Formula, Space group, Method, Result
barium silver mercury oxide (BaAg2Hg2O4), P4/nbm, r2SCAN shifted to the HSE06 gap, n⊥c (λ = 589 nm) 2.58; nc(589 nm) 2.35
sodium magnesium aluminum fluoride (NaMg2AlF8), Cmmm, r²SCAN, volume per atom 11 Å³/atom
sodium scandium indium fluoride (NaScIn2F6), R3m, r2SCAN + spin-orbit coupling, spin splitting of the valence band 0.00 meV; conduction-electron spin splitting 0.00 meV
calcium iron nitride (Ca3Fe2N4), Imm2, r²SCAN, volume per atom 16 Å³/atom